With GGA-PBEsol, we obtain for the band of the Si-O stretch of OH bonded to Al and Si (one mode per cell) at the reacting site after the step O-SiMe3* + AlMe3 → O-AlMe2* + SiMe4 (earlier: SiMe3(NMe2) binds at O-H and loses NMe2 as HNMe2) on (101) surface of α-cristobalite SiO₂ with 4.9 Q³ silanols/nm² (1.6 nm² cell) (remark: not checked against measurements; the product may have lower forms; less sure, as it couples to atoms that were held; rough, from few k-points) an infrared intensity (per cell, summed over both in-plane directions) of 370 km/mol.